Calculated properties

CsRbSe in P4/nmm by DFT (r2SCAN) => hole effective mass (harmonic mean over directions) 2.002 m0